Within r2SCAN+rVV10, rutile-type TiO₂ with 1 In and 1 P substituted on the Ti sublattice per 16-formula-unit cell (energetically most favorable arrangement found, stress-free monoclinic cell (Cm)) (remark: not checked against measurements) is found to have an average Ti bond length of 1.949 Å, a min. Ti bond length of 1.826 Å, a Ti-site ECoN of 5.8, a largest deviation of Ti from its ideal lattice site of 0.14 Å, an average P bond length of 1.662 Å and a min. P bond length of 1.593 Å.